Within r²SCAN, tetragonal Be2Pd (space group I4/mmm) is found to have a bulk modulus of 161 GPa.
Within derived from HSE06, and from the Bethe-Salpeter equation (on r²SCAN's bands, from G0W0's gap), with any spin-orbit correction, monoclinic ordered Sr0.5Ca0.5O2 (space group C2) (gap: G0W0) is found to have a photon energy of the first bright exciton, with its try's spin-orbit shift of 5.93 eV.
Mg6Be24Se25S5 (space group P-4m2) was studied in r²SCAN+rVV10, where its formation energy equals -1.06 eV per atom.
triclinic AlHg4Tl2Cl9 (space group P1) was studied in HSEsol, where its net magnetic moment equals 0.00 μB per atom.